First-principles data

Pca2₁ HfO₂ with 3.12% Ca on cation sites, compensated by vacancies on 1.56% of O sites, (111) film at -3% biaxial strain, one quasi-random Hf31CaO63 cell by r²SCAN+rVV10 -> average Bader charge per Ca atom 1.57 e, average Bader charge per Hf atom 2.72 e, average Bader charge per O atom -1.36 e